Computed values

Within DFT (PBEsol), a Vac_Al^0 center (next to 10 Al and 2 Ni) in nickel trialuminide (Cmmm) (32-atom cell) is found to have a density of states within about 0.4 eV of the Fermi energy of 0.436 states/eV per atom. Within PBE+D3(BJ), a Vac_S^0 center (site 1 of 3) in WMo2S3Se3 (Cm) (27-atom cell, from the pure elements) is found to have a defect formation enthalpy ΔHf of 3.47 eV. the (110) CsRbFCl surface (P4mm) (12.6 Å film) was studied in DFT-LDA, where its electron affinity equals 1.33 eV. Within DFT (PBEsol), a neutral Ga vacancy (site 3 of 3) in InGa5P6 (Cm) (36-atom cell, from the pure elements) is found to have a defect formation enthalpy ΔHf of 4.33 eV.